Calculated properties

Task: estimate the r2SCAN+rVV10 result for Ir adatom on a free-standing 1H-MoTe2 monolayer with a V_Te2 column vacancy (top and bottom Te of the same column missing) (where it lands) (remark: this method missed its lab check).
Answer: distance from the sheet's mid-plane 0.40 Å

Task: estimate the RPBE-D3//r2SCAN+rVV10 result for (benzene)(1,3-cyclohexadiene)ruthenium adsorbed on Si0.5Ge0.5(100)-(2×1), with one H on each dimer atom (coverage 0.82 per nm², reacted: RuC12H15 (with H from the surface, on Si), 3 Ru-C bonds opened) (remark: not checked against measurements; one random arrangement of the alloy; other products may be lower).
Answer: energy change on reactive adsorption of the gas-phase molecule (negative if exothermic) -0.66 eV

Task: estimate the PBE0-D3(BJ)/SMD//B3LYP-D4 result for the aqueous-phase oxidation of GeF3-SiH3 (a model cluster for SiGe) with H2O2 at the Ge-Si bond (3 further explicit waters, etchant at 1 mol/L, multistep oxidation) (remark: this method missed its lab check; no saddle was found, so a constrained structure stands in for it).
Answer: Gibbs energy of the first transition state relative to the separated reactants (Si-O forms, Ge-Si breaks and 2 H transfers, 25 °C) 32.3 kJ/mol

Q: What does HISS give for N-doped amorphous In-Zn-O (one N_O, In:Zn = 5:1) (at an O site originally bonded to Zn at 1.86 Å, Zn at 1.98 Å, In at 2.04 Å) (remark: a learned potential made the glass; not checked against measurements, and a related check on crystals missed; a single hole may be bound too weakly; one site in one model)?
A: The effective correlation energy U is 1.11 eV.

Task: estimate the optB88-vdW//rev-vdW-DF2 result for the surface reaction TaF5(ads) + SiCl3(ads) → TaF4(ads) + SiCl3F(ads) on Si-terminated TaSi2(10-12) (remark: the same calculation in rev-vdW-DF2 missed its lab check; further bonds break past the saddle).
Answer: E_a relative to separately adsorbed reactants 0.91 eV

Task: estimate the LAK on r2SCAN geometries result for an O atom (bonded to 1 In, 1 Ga and 2 Zn; 3.04 Å from the defect) at interstitial H (charge -1; as H on metal; nearest metals Zn at 1.6 Å, Zn at 1.7 Å, In at 3.2 Å, In at 3.2 Å and Ga at 3.3 Å) in amorphous InGaZnO4 (remark: such values missed their lab check; a learned potential made the glass; usually not the lowest form at this charge).
Answer: nuclear quadrupole coupling constant C_Q of ¹⁷O 2.56 MHz

Task: estimate the r2SCAN-D4//ωB97X-D3(BJ) result for gaseous CrF2 (name: chromium difluoride) (remark: not checked against measurements; an electronic state is unsure).
Answer: vertical detachment energy of the anion 2.13 eV

Q: What does scalar-relativistic LDA give for an isolated neutral B–Ca atom pair (lowest electronic state found, relative to the separate atoms) (remark: not checked against measurements)?
A: The pair potential V(r) at r = 1.4 Å is 4.308 eV, the pair potential V(r) at r = 1.5 Å is 2.745 eV, the pair potential V(r) at r = 1.6 Å is 1.601 eV, the pair potential V(r) at r = 1.8 Å is -0.271 eV, the pair potential V(r) at r = 2 Å is -1.332 eV and the pair potential V(r) at r = 2.2 Å is -1.695 eV.

Q: What does HISS give for V_O + N near the interface of a-Al2O3 on a-InGaZnO4 (6.4 Å into the amorphous InGaZnO4 from interface 1) (remark: one site in one model; includes a wider rearrangement of the stack; the same calculation in HSE06 missed its lab check)?
A: The ε(+3/+2) − E_VBM, a-InGaZnO4 is 2.51 eV.

Task: estimate the PBEsol result for a 2-atom Ir cluster on Si(111), with one CH3 on each top Si atom (lowest form found, unreacted with the surface) (remark: the same calculation in r2SCAN+rVV10 missed its lab check; rests on an intact structure that is metastable against reacting with the surface).
Answer: formation energy per atom relative to the bulk metal 5.27 eV and average binding energy per atom of the supported cluster, free-atom reference (positive = bound) 3.10 eV

Q: What does r2SCAN+rVV10 give for a free-standing SnO2(100) thin film (rutile, P42/mnm, 6 cation layers) (2×1 cell, with 2 NH3 taken up on each face per 30 Å² cell) (remark: not checked against measurements)?
A: The mean nearest-neighbor cation–anion distance in cation layer 1 from the surface (two-face average) is 2.088 Å, the mean nearest-neighbor cation–anion distance in cation layer 2 from the surface (two-face average) is 2.061 Å and the mean nearest-neighbor cation–anion distance in cation layer 3 from the surface (two-face average) is 2.061 Å.

Task: estimate the r2SCAN result for a substitutional Cu impurity at the In site (Cu_In) in bixbyite indium oxide [Ia-3] (in its lowest form at each charge) (remark: the supercell may bias an open shell's anisotropy; not checked against measurements).
Answer: P_min (q = 0), lowest principal value of the elastic dipole tensor P_ij (P > 0 for expansion) -9.3 eV, median of the three elastic dipole tensor eigenvalues for the defect with charge 0 (positive when the crystal tends to expand) -9.3 eV and highest principal component of the elastic dipole tensor, P_max (charge state 0, positive for expansion of the host) -7.8 eV

Task: estimate the scalar-relativistic Hartree-Fock result for an isolated neutral Zr–Au atom pair (lowest electronic state found, relative to the separate atoms) (remark: not checked against measurements).
Answer: pair potential V(r) at r = 1.4 Å 43.21 eV, pair potential V(r) at r = 1.5 Å 28.36 eV, pair potential V(r) at r = 1.6 Å 18.75 eV, pair potential V(r) at r = 1.8 Å 8.145 eV, pair potential V(r) at r = 2 Å 3.017 eV and pair potential V(r) at r = 2.2 Å 0.404 eV

Task: estimate the rev-vdW-DF2 result for the dissociation of adsorbed HI into adsorbed H and I on Al-terminated Al3Ti(110) (remark: this method missed its lab check; the saddle has no imaginary mode on a rigid slab; the top lies below the separated reactants or products).
Answer: E_a from the adsorbed reactant -0.02 eV and TS energy vs. gas-phase reactant -0.32 eV

Q: What does PBEsol give for Mg-doped Σ9 (114)[1-10] symmetric tilt grain boundary in bcc Mo (one solute atom per 0.84 nm²) (remark: only its sign in r2SCAN was checked against measurements)?
A: The Rice-Wang strengthening energy per solute atom (positive = strengthening, negative = embrittling), solute left at its as-cleaved site is -0.85 eV.

Q: What does RPBE on rescaled rev-vdW-DF2 geometries give for Ta in place of one W atom 1.5 Å below the W(100) surface (remark: the same calculation in rev-vdW-DF2 missed its lab check on pure metals)?
A: The Ta_W defect formation energy with chemical potentials from solid Ta and solid W is -0.25 eV and the impurity segregation energy, E(this site) − E(same site type 4.6 Å deep) is 0.01 eV.

Task: estimate the HSE06 result for a substitutional Se impurity at the O site (Se_O) in baddeleyite-type hafnium oxide (on the O site with 3 Hf neighbours at a mean 2.08 Å, net spin 1 μB at charge +1 and 0 μB at charge 0) (remark: it has rearranged away from the named sites; one charge is never the lowest (negative U); such barriers missed their lab check, and real ones can be far lower).
Answer: classical electron-capture energy barrier from the crossing of the configuration-coordinate curves, initial charge +1 1.07 eV and electron capture barrier from Marcus theory (initial charge state +1) 1.50 eV

Task: estimate the HSE06 ΔSCF on r2SCAN+rVV10 geometries result for a surface Si atom (bonded to 2 O and C, and to O of the adsorbate; 1.8 Å below the adsorbate-free surface's top heavy atom) beside reacted benzaldehyde (turned into C8H9O (with CH3 from the slab, on Si)) on non-crystalline SiO2 carrying 4.1 Si-CH3 terminations per nm² of surface (coverage 0.69 per nm²) (remark: its lab check passed, but had no case like this; one small patch, and a learned potential made the glass; other products may be lower).
Answer: Si 2p3/2 BE (vs. E_vac of the adsorbate-free surface, one-point calibration to experiment) 107.03 eV and Si 2p3/2 binding energy shift relative to the substrate peak -1.08 eV

Task: estimate the HSE06 ΔSCF result for an O atom (bonded to 2 Si at 1.62 to 1.63 Å with an angle of 142°; 5.1 Å into the amorphous SiO2 from the interface) in a stack of SiO2-covered Ge(001) (remark: atoms' shifts narrowly missed their lab check; one small model of the interface).
Answer: O 1s chemical shift from the average binding energy in the bulk-like region of the amorphous SiO2 0.12 eV

Task: estimate the binary-encounter-Bethe (BEB) theory on Hartree-Fock orbitals with an ωB97M-V threshold result for gaseous SnH3(NHMe) (name: trihydrido(methylamido)tin) (remark: not checked against measurements).
Answer: Maxwell-averaged electron ionisation rate coefficient ⟨σv⟩ at T_e = 2 eV 3.5e-16 m³/s, Maxwell-averaged electron ionisation rate coefficient ⟨σv⟩ at T_e = 3 eV 2.6e-15 m³/s, Maxwell-averaged electron ionisation rate coefficient ⟨σv⟩ at T_e = 5 eV 1.6e-14 m³/s and Maxwell-averaged electron ionisation rate coefficient ⟨σv⟩ at T_e = 10 eV 7.7e-14 m³/s

Task: estimate the r2SCAN+rVV10 result for zinc blende GaN with Er on 25% of the cation sites (stress-free, one quasi-random Ga36Er12N48 cell).
Answer: cell volume per cation 25.34 Å3

Q: What does PBEsol give for Mo at the Rh/α-Al2O3 coincidence phase boundary, (111) plane of Rh against the Al-terminated (0001) plane of α-Al2O3 (one solute atom per 0.75 nm², matched at 3:1 surface cells, rotated by 30°, Al2O3 strained by -2.2% and -2.2%) (remark: the same calculation in r2SCAN missed its lab check; an idealized interface, with no sites tried inside the Al2O3; the cell's two interfaces act on each other across the thin layer)?
A: The solute-induced change in the work of separation per solute atom in the Rice-Wang model, solute on the Rh side after fracture (negative = embrittling) is -0.05 eV.

Q: What does RPBE on rescaled rev-vdW-DF2 geometries give for Cu substituting for one Al atom at a depth of 5.8 Å in Al-terminated RuAl(100) (remark: the same calculation in rev-vdW-DF2 missed its lab check on pure metals)?
A: The Cu_Al defect formation energy with chemical potentials from solid Cu and solid Al is 2.29 eV.

Q: What does r2SCAN give for a single O2 molecule in an interstitial position in amorphous Ga2O3 (charge -2, as a peroxide ion, with O bonded to Ga at 1.89 Å, Ga at 2.32 Å, and O bonded to Ga at 1.95 Å, Ga at 2.11 Å) (remark: a learned potential made the glass)?
A: The O–O bond length is 1.483 Å, the highest harmonic frequency from a partial Hessian of the defect atoms only is 880 cm⁻¹ and the mean Bader atomic charge Q_B of the specified O atoms is -0.70 e.